DFT results

When Ni hopping between interstitial positions in Hf (No. 194) is calculated with PBEsol on r²SCAN geometries (remark: the same calculation in r2SCAN missed its lab check; a lower path may be missing), the energy of the highest transition state relative to the substitutional impurity is 1.07 eV.